DFT results

compound & symmetry & functional & result \\
\hline
ZrTiTe (zirconium titanium telluride) & No. 62 & r²SCAN & Fermi-level DOS including spin-orbit effects 0.42 per eV per atom \\
Ca3SbP & No. 12 & r2SCAN+rVV10 shifted to the HSE06 gap & RI at 589 nm (vibration direction 9° from a) 3.53; 589 nm index of refraction with vibration direction nearly normal to (001) 3.60; refractive index along the b axis at 589 nm 3.78 \\
RbBa2NpS5 (rubidium barium neptunium sulfide) & No. 71 & r2SCAN+rVV10 & abs(m_spin) on Np (SOC) 2.11 μB \\
Ca2MnCu3Ge4 (calcium manganese copper germanide) & No. 115 & r²SCAN & computed bandgap 0.00 eV \\